DFT results

| crystal | system | theory | remark | result |
|---|---|---|---|---|
| short-circuited Rh(001)/PbTiO3(001)/Rh(001) capacitor with a tetragonal P4mm film | 16 cation planes thick, ending in TiO2 below and PbO above, fcc Rh strained to fit the film, abrupt single-domain model, polarized away from the top interface, at the interface that the polarization points away from | r2SCAN+rVV10 | not checked against measurements | O(film)–Rh(electrode) contacts per unit interface area 6.6 per nm²; closest O(film)···Rh(electrode) contact 2.00 Å; average length of interfacial contacts between O atoms of the film and Rh atoms of the electrode 2.00 Å; Pb(film)–Rh(electrode) contacts per unit interface area 6.6 per nm²; closest Pb(film)···Rh(electrode) contact 2.66 Å; average length of interfacial contacts between Pb atoms of the film and Rh atoms of the electrode 2.66 Å |
| polar o-phase (Pca21) Hf0.5Zr0.5O2 (111) layer between two grounded Rh (111) contacts | 6 cation planes thick, ordered alloy, fcc Rh strained to fit the film, abrupt single-domain model, polarization counted from cubic fluorite, with 1/2 H added for each outermost cation at its top interface, polarized away from the top interface, at the interface that the polarization points toward | r2SCAN+rVV10 | not checked against measurements | O(film)–Rh(electrode) contacts per unit interface area 6.6 per nm²; closest O(film)···Rh(electrode) contact 2.01 Å; average length of interfacial contacts between O atoms of the film and Rh atoms of the electrode 2.06 Å; Zr(film)–Rh(electrode) contacts per unit interface area 17.7 per nm²; closest Zr(film)···Rh(electrode) contact 2.87 Å; average length of interfacial contacts between Zr atoms of the film and Rh atoms of the electrode 3.36 Å |